DFT results

## Ba2InBiO6 (#123), 67% unlike-species pairs, P4/mmm ordering
LDA results
remark: doubtful: it includes the strain energy of another functional's geometry
relative energy E_rel (reference: Fm-3m ordering): 16.16 meV per atom

## PtNiAl2 (#123), 33% unlike-species pairs, P4/mmm ordering
r2SCAN results
remark: doubtful
relative energy E_rel (reference: Fm-3m ordering): 28.55 meV per atom